## Mo(110) with a (2×1) array of threefold-coordinated O adatoms at a coverage of 0.5 ML, full inhibitor layer of aniline (bound by aniline → C6H6N* + ½ H2), supercell area 1.82 nm², surface density 3.9 molecules per nm²
RPBE//r²SCAN+rVV10 results
remark: r2SCAN+rVV10 missed its lab check on layers' densities and losses
mean reaction energy, ΔE<sub>rxn</sub>, per molecule: 0.39 eV

## bare cubic TaN(100), distorted, full inhibitor layer of pyridine (bound by pyridine → C5H4N* + ½ H2), 1.54 nm² cell, 5.2 molecules per nm²
RPBE//r²SCAN+rVV10 results
remark: r2SCAN+rVV10 missed its lab check on layers' densities and losses; its electronic state is in doubt; r2SCAN+rVV10's magnetism here may be an artefact
mean reaction energy, ΔE<sub>rxn</sub>, per molecule: -0.19 eV